First-principles data

formula & space group & system & theory & electron affinity (EA) [eV] \\
\hline
rhombohedral SrPdF$_{6}$(11$\bar{2}$0) surface & #166 & 14.5 Å film & WC & 6.50 \\
monoclinic BeP$_{2}$(001) surface & #15 & 3.7 Å film & HISS & 3.84 \\
In5N2As2Sb & R3m & (11-20) surface, 8.0 Å film & vdW-DF2 & 4.79 \\
monoclinic InGa$_{3}$N$_{2}$As$_{2}$(010) surface & #8 & 5.4 Å film & DFT (PBEsol) & 4.59 \\
trigonal CaMg$_{2}$AsSb(11$\bar{2}$0) surface & #156 & 6.7 Å film & r2SCAN+rVV10 & 3.41 \\
tetragonal Ga$_{2}$Te$_{5}$(101) surface & #87 & 5.1 Å film & rSCAN & 4.38 \\
CdHg2Zn2Se5 & I-4m2 & (100) surface, 6.3 Å film & DFT (LDA) & 4.47 \\
trigonal Al$_{4}$P$_{2}$AsSb(11$\bar{2}$0) surface & #156 & 4.0 Å film & DFT (PBEsol) & 3.83 \\